DFT results

anatase (TiO2), substitutional Sc on the Ti site, charge 0, spin 1/2, about C2v symmetry, nucleus: Ti with 6 O at 1.83 to 2.09 Å, 2.09 Å from the atom with the most spin, mean of 2 alike
functional: hybrid DFT (HSE06)
remark: a lower, rearranged state exists
⁴⁷Ti isotropic hyperfine coupling constant: 3.00 MHz
⁴⁷Ti anisotropic hyperfine coupling b (A∥ = a + 2b): -0.18 MHz
⁴⁷Ti QCC: 22.9 MHz
quadrupolar asymmetry parameter ηQ: 0.41
net spin within the atom's Voronoi cell: -0.022 electrons
atomic s spin population ρs (PAW sphere): -0.001 electrons